[r2SCAN+rVV10 shifted to the HSE06 gap] C16H20O [P21]: RI (long-wavelength limit) = 1.71, electronic part of the relative permittivity (εel) = 2.91, optical constant n at 589 nm = 1.74, Δn (long-wavelength limit) = 0.055, birefringence at 589 nm = 0.063, Abbe no. = 31
[r2SCAN+rVV10 shifted to the HSE06 gap] monoclinic K₅RbBr₆ [C2/m, monoclinic]: RI (long-wavelength limit) = 1.61, electronic part of the relative permittivity (εel) = 2.59, optical constant n at 589 nm = 1.63, Δn (long-wavelength limit) = 0.000, birefringence at 589 nm = 0.000, Abbe no. = 39